Q: What does r²SCAN+rVV10 give for SbThZr₃ (Cmcm)?
A: The density is 8.00 g/cm³, the energy above competing phases is 58 meV/atom, the cohesive energy is 5.85 eV/atom and the states at Fermi level is 0.97 per eV per atom.